formula & space group & system & method & computed Eg^dir [eV] & measured \\
\hline
CaMg2Ga2N4 & Cm & - & DFT-HSE06 & 2.864 & - \\
GeSi5 & Imm2, orthorhombic & -1.5% [010] uniaxial strain & SOGGA11-X & 3.404 & - \\
NaYIn2Cl6 & R3, rhombohedral & - & DFT-r2SCAN & 4.057 & - \\
NaO & Cmce & - & MN12-SX & 4.552 & - \\
ScAlSe2O6F2 & Pm, monoclinic & - & DSH & 7.001 & - \\
beta-Ge3N4 & P63/m & - & DFT-HSE06 & 3.765 & - \\
wurtzite aluminum nitride & - & -2% [0001] uniaxial strain & DD-r²SCANH & 6.530 & unstrained AlN (hexagonal, P63mc): band gap = 6.28 eV (0 K) \\
InAlO3 & R3m & -1.2% biaxial strain in the (11-20) plane & DFT-HSE06 & 4.246 & - \\